Fe4TiSi3 (space group P4/mmm), neutral Si-on-Ti antisite, 32-atom cell, from the pure elements by DFT-PBEsol → formation enthalpy 0.82 eV
Cd3Zn3S4Se2 (space group P1), neutral Se-on-S antisite (site 1 of 2), 36-atom cell by hybrid DFT (HSE06) → computed largest spacing between adjacent energy levels near the Fermi level 2.239 eV, computed HOMO-LUMO gap 2.239 eV
Cr1 Sb3 Se8 (space group R-3m) by vdW-DF-C09 → N(E) within ~0.4 eV of E<sub>F</sub> 0.328 states/eV per atom, electron spin polarization in an energy window around E<sub>F</sub> -1.90 %, maximum spin magnetic moment on a single atom 2.470 Bohr magnetons
Al2 C1 Ta3(001) (space group P4<sub>1</sub>32), 8.8 Å film by DFT (LDA) → computed energy band gap 0.00 eV
Pt2ZnAu (space group C2/c) by PET-OMAD-S (machine-learned potential) → incompressibility 200 GPa
Cd1 Hg1 Se4 Zn2 (space group Pmm2), neutral V<sub>Zn</sub>, 32-atom cell, from the pure elements by DFT (LDA) (remark: doubtful: it includes the strain energy of another functional's geometry) → formation enthalpy 3.21 eV
As1 Ba1 Pt2 Sb1(010) (space group P2<sub>1</sub>/m), 4.6 Å film by hybrid DFT (HSE06) → electron work function 3.38 eV
In1 S6 Sb3 (space group Cmc2<sub>1</sub>), two-dimensional (2D) nanosheet, 1 layer by r2SCAN+D3(BJ) → computed energy band gap 1.85 eV